Q: What does transition-state theory on r²SCAN+rVV10 give for the reaction Si-H* + Ru(EtCp)2 → Si-Ru(EtCp)* + EtCpH (Ru(EtCp)2 = bis(ethylcyclopentadienyl)ruthenium) on H/4H-SiC(0001) (one H on every first-layer Si) (surface cell area 0.98 nm², p = 10 Pa) (remark: this method missed its lab check on sticking probabilities; a lower path may exist; on the hexagonally stacked one of this polytype's two terraces; the saddle covers only part of the step; the saddle may be that of another motion)?
A: The log10(k_rev/s⁻¹) at 250 °C is 12.6 and the log10 of the reaction probability per surface collision at 250 °C is -31.9.

Task: estimate the binary-encounter-Bethe (BEB) theory on Hartree-Fock orbitals with an ωB97M-V threshold result for gaseous iPr (name: isopropyl radical).
Answer: peak electron-impact total ionization cross section (TICS) 8.37 Å²

Q: What does HSE06 give for a vacancy–chlorine defect pair (V_Si–Cl_i) in Si (lowest-energy configuration for each charge state)?
A: The formation energy relative to the unstrained crystal at -1.5% hydrostatic volume strain, charge +2, Fermi energy at the valence band edge is 101 meV, the formation energy relative to the unstrained crystal at +1.5% hydrostatic volume strain, charge +2, Fermi energy at the valence band edge is -104 meV, the change in defect formation energy at -1% strain under uniaxial stress along [110] for charge state +2, most favorable orientation, Fermi level at the VBM is 152 meV and the change in defect formation energy at +1% strain under uniaxial stress along [110] for charge state +2, most favorable orientation, Fermi level at the VBM is 25 meV.

Q: What does r²SCAN+rVV10 give for the reaction O-Hf(NMe2)3* + H2O → O-Hf(NMe2)2(OH)* + HNMe2 (co-reactant's ligand exchange; following O-H* + Hf(NMe2)4 → O-Hf(NMe2)3* + HNMe2; the grafted Hf is bonded to one O and one OH of the surface) on OH-covered a-InGaZnO4 with 6.9 OH nm⁻² (surface supercell of 1.16 nm²) (remark: one patch of a glass that a learned potential made; other bonds change too; the saddle covers only a later part of the step)?
A: The Bader net atomic charge on the reacting Hf atom, transition state is 2.59 e and the Bader net atomic charge on the reacting N atom, transition state is -1.12 e.

Task: estimate the ωB97X-D3(BJ) result for gaseous GeCl3(NC4H8)⁺ (doublet, cation of: trichloro(pyrrolidino)germane).
Answer: Hirshfeld atomic charge of Ge 0.50 e, Hirshfeld net atomic charge on each chlorine -0.03 e, Hirshfeld charge on the pyrrolidino ligand 0.58 e, Hirshfeld spin population on the Ge atom 0.03, integrated spin density on each Cl atom (Hirshfeld partitioning) 0.00 and Hirshfeld spin population on the pyrrolidino ligand 0.95

Task: estimate the RPBE ΔSCF on r²SCAN+rVV10 geometries result for a Cl atom (in Cl3MoO; bonded to Mo, and to Al of the surface; Cl-Mo 2.42 Å, Cl-surface Al 2.39 Å; one of 2 alike) of reacted MoOCl4 (split into Cl3MoO (on Al and Ni) and Cl (on Al and Ni)) on bare (110) face of NiAl (θ = 1.08 nm⁻²) (remark: its lab check passed, but had no case like this; other products may be lower).
Answer: Cl 2p3/2 core-level binding energy (CLBE, Fermi-level reference, aligned to one measured peak) 198.96 eV

Task: estimate the rev-vdW-DF2 result for one Sr atom on free-standing monolayer 1H-TaS2 with one S vacancy in the upper face (where it lands from below) (remark: the same calculation in r2SCAN+rVV10 missed its lab check).
Answer: out-of-plane position relative to the sheet center plane -2.62 Å

Q: What does a collision-limit estimate on CCSD(T)//PBE0-D3(BJ) give for the gas-phase reaction InMe2(OiPr) → InMe2 + OiPr (remark: not checked against measurements)?
A: The log10 k∞ (s⁻¹), upper bound, 200 °C is -19.2, the log10 k∞ (s⁻¹), upper bound, 300 °C is -12.5 and the log10 k∞ (s⁻¹), upper bound, 400 °C is -7.7.